DFT results

crystal, space group, theory, magnetic moment [μ_B/atom]
Br3Li6N, P2_1/c, r²SCAN, 0.0
NaCd2Bi2, P-3m1, r²SCAN, 0.0
AgF3Mn, R-3c, r²SCAN, 0.0
AlCuNiTi, F-43m, GGA-PBE, 0.0